At the BEEF-vdW level, VNb₃C₂N₂ (P3m1, no. 156) shows a formation energy of -0.62 eV per atom.
According to CHGNet 0.3.0 (machine-learned potential), B27-TiB (+1.2% biaxial strain in the (010) plane) has an E_strained − E_unstrained of 2.223 meV atom⁻¹ and an average in-plane stress (tensile positive) of 2.683 GPa.
At the PET-OMat-S (machine-learned potential) level, ZnY₂Pd₃ (P4/mmm, no. 123) (-2% biaxial strain in the (001) plane) shows an E_strained − E_unstrained of 5.043 meV atom⁻¹ and an average in-plane stress (tensile positive) of -2.153 GPa.
According to HSE12s, KHgTlCl₆ (P312, no. 149) (remark: doubtful) has a hole conductivity effective mass (directional harmonic mean) of 3.225 mₑ.
At the HSEsol level, Cs₂LiVI₆ (P-3m1, no. 164) shows a magnetic moment of 0.20 μ_B/atom.
According to HSE12s, CaVCrB6 (Imm2) (+1.6% biaxial strain in the (001) plane, other dimensions held) has a density of states within about 0.2 eV of the Fermi energy of 0.311 states/eV per atom, an E_strained − E_unstrained of 7.695 meV atom⁻¹ and an average in-plane stress (tensile positive) of 8.038 GPa.
According to GGA-PBEsol, Bi₂SiN₂O₂ (P-3m1, no. 164) (remark: without LO-TO splitting) has a highest Γ-point phonon frequency of 1221 cm⁻¹.
At the rVV10 level, Heusler TiRu₂Al (Fm-3m, no. 225) shows a formation energy of -0.74 eV per atom.
At the HSE06 hybrid DFT level, GeC (P3m1, no. 156) shows an electron effective mass of 0.44 mₑ.
At the r²SCAN+D3(BJ) level, SeOCl2 (P21/m) shows a calculated minimum direct band gap of 3.532 eV.
According to SG4, CsY₂TlSe₄ (P-6m2, no. 187) has a mean atomic volume of 29.4 Å³/atom.
At the GGA-PBEsol level, PtCo₂PdNi₄ (Pmmm, no. 47) (-1% uniaxial strain along [100]) shows a mean atomic volume of 11.6 Å³/atom.
According to r2SCAN meta-GGA, Si3CSe8 (C2) has an electron effective mass of 0.92 mₑ.
According to r2SCAN meta-GGA, 4H-SnS2 (P63mc) (-2% uniaxial strain along [11-20]) has a median of the energy distribution of optical transitions of 6.026 eV.
At the r²SCAN+D3(BJ) level, Kr (P6₃/mmc, no. 194) (+1% uniaxial strain along [1-100]) shows an electron effective mass of 0.47 mₑ. As measured, unstrained Kr (solid, Fm-3m) has an electron mass of 0.5 m_e (from Wannier series of methyl iodide impurity, impurity absorption spectra).
According to GGA-PBEsol, Zn₈SeTe₇ (Pmm2, no. 25) has a formation energy of -0.42 eV per atom.